DFT results

With DFT (PBE), we obtain for As$_{\mathrm{Ge}}$ (next to 4 Si) in SnSi$_2$Ge$_3$ in P3m1, no. 156 (1 in 12) a density of electronic states g(E) within roughly 0.4 eV on either side of the Fermi level of 0.160 states/eV per atom. Calculations on VTaNbC$_3$ in P3m1, no. 156 with MS2 yield a density of electronic states g(E) within roughly 0.4 eV on either side of the Fermi level of 0.388 states/eV per atom. Calculations on a neutral Pd-on-S antisite in PdS2 in Pbca (24-atom cell) with DFT (PBE) (remark: doubtful: the average over energy may be far from the value at the Fermi level itself, and can even change the other way) yield a density of electronic states g(E) within roughly 0.4 eV on either side of the Fermi level of 0.277 states/eV per atom. With DFT (PBE), we obtain for Hf2ZrC2N in P3m1 (under +2.4% of biaxial strain in the (0001) plane) a density of electronic states g(E) within roughly 0.4 eV on either side of the Fermi level of 0.183 states/eV per atom. With DFT (PBE), we obtain for YCo$_2$Au$_2$As$_2$ in Pm, no. 6 a density of electronic states g(E) within roughly 0.4 eV on either side of the Fermi level of 0.732 states/eV per atom and a spin polarization near the Fermi level of -6.56 %. Calculations on As$_{\mathrm{S}}$ (site 4 of 4) in WMoS$_2$Te$_2$ in Pm, no. 6 (25% As) with vdW-DF (remark: doubtful: it relaxed to a cell whose proportions differ from the given one's by over 8%) yield a density of electronic states g(E) within roughly 0.4 eV on either side of the Fermi level of 0.400 states/eV per atom. Calculations on WMoN$_2$ in Pmm2, no. 25 with DFT (PBEsol) yield a density of electronic states g(E) within roughly 0.4 eV on either side of the Fermi level of 0.519 states/eV per atom. With DFT (PBE), we obtain for Ta2WCN2 in Amm2 (remark: doubtful) a density of electronic states g(E) within roughly 0.4 eV on either side of the Fermi level of 0.140 states/eV per atom. Calculations on Zr$_5$Ge$_3$ in P6$_3$/mcm, no. 193 with PW91 yield a density of electronic states g(E) within roughly 0.4 eV on either side of the Fermi level of 0.560 states/eV per atom. Calculations on Sn$_{\mathrm{Ga}}$ (site 3 of 4) in Ga$_4$PbSi in R3m, no. 160 (25% Sn) with LAK yield a density of electronic states g(E) within roughly 0.4 eV on either side of the Fermi level of 0.430 states/eV per atom. Calculations on Sn$_{\mathrm{Te}}^{0}$ (next to 2 Hf and 1 Sn) in HfSnSe$_2$Te$_2$ in Pm, no. 6 (24-atom cell) with r2SCAN+D3(BJ) (remark: doubtful: the average over energy may be far from the value at the Fermi level itself, and can even change the other way) yield a density of electronic states g(E) within roughly 0.4 eV on either side of the Fermi level of 0.187 states/eV per atom. With AM05, we obtain for D022 VAl3 in I4/mmm a density of electronic states g(E) within roughly 0.4 eV on either side of the Fermi level of 0.305 states/eV per atom. With DFT (r2SCAN), we obtain for Al$_{\mathrm{Mg}}$ in MgCu$_4$Sn in F-43m, no. 216 (1 in 4) a density of electronic states g(E) within roughly 0.4 eV on either side of the Fermi level of 0.156 states/eV per atom. Calculations on Pb$_{\mathrm{Sb}}$ in Sc$_6$FeSb$_2$ in P-62m, no. 189 (1 in 6) with DFT (PBEsol) yield a density of electronic states g(E) within roughly 0.4 eV on either side of the Fermi level of 0.988 states/eV per atom. Calculations on TaVTe$_4$Se$_4$ in P2, no. 3 with DFT (PBEsol) yield a density of electronic states g(E) within roughly 0.4 eV on either side of the Fermi level of 0.349 states/eV per atom, a spin polarization near the Fermi level of 5.09 % and a maximum local spin moment of 0.426 μ_B. With DFT (LDA), we obtain for Ti$_3$Hf$_2$C$_2$N$_3$ in R3m, no. 160 a density of electronic states g(E) within roughly 0.4 eV on either side of the Fermi level of 0.303 states/eV per atom. With DFT (LDA), we obtain for Hf$_{\mathrm{Zr}}$ (site 2 of 2) in ZrTiN$_2$ in C2/m, no. 12 (11.1% Hf) a density of electronic states g(E) within roughly 0.4 eV on either side of the Fermi level of 0.405 states/eV per atom. Calculations on Hf$_{\mathrm{Mo}}$ (site 1 of 2) in TaNbMo$_2$P$_4$ in Amm2, no. 38 (1 in 6) with vdW-DF-cx yield a density of electronic states g(E) within roughly 0.4 eV on either side of the Fermi level of 0.356 states/eV per atom. With r2SCAN+rVV10, we obtain for BiSbNi$_2$ in P-6m2, no. 187 a density of electronic states g(E) within roughly 0.4 eV on either side of the Fermi level of 0.551 states/eV per atom. With WC, we obtain for Cd$_{\mathrm{Bi}}$ in Cu$_2$BiSb in P-6m2, no. 187 (under -2% of biaxial strain in the (0001) plane, 25% Cd) a density of electronic states g(E) within roughly 0.4 eV on either side of the Fermi level of 0.359 states/eV per atom. With PBE+D3(BJ), we obtain for NaLiCa$_6$N$_2$ in P-6m2, no. 187 a density of electronic states g(E) within roughly 0.4 eV on either side of the Fermi level of 0.547 states/eV per atom. With r2SCAN+rVV10, we obtain for Fe$_7$Ru in P-6m2, no. 187 (remark: doubtful: the cells may be in different spin or electronic states, so their differences needn't come from the stated change) a density of electronic states g(E) within roughly 0.4 eV on either side of the Fermi level of 1.203 states/eV per atom. With DFT (PBEsol), we obtain for LaRu3Ge2 in P6/mmm a density of electronic states g(E) within roughly 0.4 eV on either side of the Fermi level of 0.908 states/eV per atom. With DFT (LDA), we obtain for Zr$_3$TaC$_4$ in Pm-3m, no. 221 a density of electronic states g(E) within roughly 0.4 eV on either side of the Fermi level of 0.241 states/eV per atom.